Simulation summary

* reduced-density amorphous InGaZnO4 (ρ = 5.24 g cm⁻³), Ga atom (bonded to 5 O; 3.65 Å from the defect) at an O vacancy holding one H (charge -1; as H on metal; the missing O was bonded to 2 In and 2 Zn; nearest metals In at 1.7 Å, Zn at 1.8 Å, In at 2.1 Å, Zn at 2.3 Å and Ga at 3.4 Å): r2SCAN meta-GGA (remark: such values missed their lab check; a learned potential made the glass; it may ionize in a larger cell; metals trap two of the electrons, and in HSE06 such forms are almost never as stable as charge +1) quadrupole interaction constant C_Q of the ⁷¹Ga nucleus 20.3 MHz, asymmetry parameter η of the electric field gradient tensor 0.40
* amorphous Ga2O3, Ga atom (bonded to 4 O at 1.87 to 1.91 Å), defect-free, quenched sample 3: r2SCAN with semicore states (remark: such values missed their lab check; a learned potential made the glass) quadrupole interaction constant C_Q of the ⁷¹Ga nucleus 14.1 MHz